{"formula": "elementary step CHC* + * → CH* + C* on Mo(110)", "xc": "rev-vdW-DF2", "remark": "this method missed its lab check", "barrier height from the adsorbed reactant to the transition state [eV]": 1.32}
{"formula": "the reaction Ru(C2H5)Cp(CO)2* → Ru(C2H4)Cp(CO)2* + H* on Ru(0001) precovered with 10.1 H per nm²", "case": "1.59 nm² cell", "xc": "r²SCAN+rVV10//rev-vdW-DF2", "remark": "the same calculation in rev-vdW-DF2 missed its lab check on clean surfaces' barriers; the search may have missed a lower arrangement of the layer", "barrier height from the adsorbed reactant to the transition state [eV]": 0.78, "transition-state energy relative to the gas-phase reactant [eV]": -2.14, "change in transition-state energy from the clean surface, with both energies relative to the gas [eV]": 0.46}